According to LDA, B in −4% strained Si(001) in the presence of Sb (Δμ = −0.35 eV) has an excess surface free energy per unit area of 0.893 J/m2, a mean value of the surface stress of -0.547 N/m, a phase-boundary distance of 0.44 eV and a segregation energy (E_segr) of 0.676 eV.